B3 BeS, -2% biaxial strain in the (111) plane by GAM → E_strain 8.809 meV atom⁻¹, average in-plane stress (tensile positive) -4.622 GPa
Pb2MgSe3 (space group P-3m1) by PBEsol → shear modulus (VRH average) 28.75 GPa, E_Hill 73.87 GPa, elastic constant C11 89.19 GPa, elastic constant C12 36.34 GPa, elastic constant C13 44.00 GPa
Ir6Zn3ZrAl2 (space group Immm), -1.5% biaxial strain in the (100) plane by OFR2 → DOS within ~0.4 eV of E_F 0.235 states/eV per atom
NbS (space group P-6m2) by PBEsol → calculated density 6.841 g/cc, mean NN distance 2.501 Å, lattice parameter along the a axis 3.264 Å, unit cell dimension c 3.287 Å, minimum Nb–neighbor distance d_min 2.501 Å; vs observed: a = 3.32, c = 3.23 Å (WC type, S-poor, in equilibrium with Nb, X-ray powder diffraction)
Ir2Ni (space group Immm) by PBEsol+DMFT → largest persistent d-electron local moment in the paramagnet 0.112 Bohr magnetons, largest instantaneous d-electron local moment 1.045 Bohr magnetons, mass enhancement m*/m 1.176
PdAuPtSn2 (space group P3m1) by BLYP → DOS within ~0.2 eV of E_F 0.302 states/eV per atom
Li2AgAsS4 (space group I-42m) by PBEsol → Θ_D (elastic) 249.0 K
La2Pb2S3OCl2 (space group Pm) by HSE06 (remark: doubtful: the cell and its end members may not have kept one structure) → E_mix (ref. LaPbO2Cl and LaPbS2Cl, both P21/m) 14.04 meV atom⁻¹
Bi4As2S3 (space group P-3m1) by LDA → formation energy per atom -0.23 eV/atom
CuF3 (space group P6_322), -3% biaxial strain in the (10-10) plane by r2SCAN → unit cell dimension c 4.320 Å, calculated density 4.861 g/cc, mean NN distance 1.857 Å, shortest F–neighbor distance in the first coordination shell 1.850 Å, distance from fluorine to the furthest atom in its first coordination sphere 1.885 Å, relative change in the (10-10) interplanar spacing 3.104 %
TiMoGe2Si2 (space group Amm2), -1% uniaxial strain along [001] by HSE06 → theoretical energy band gap 0.00 eV
Ru3PtAl4 (space group Pmmm) by PET-OMat-S (machine-learned potential) → formation energy per atom -0.79 eV/atom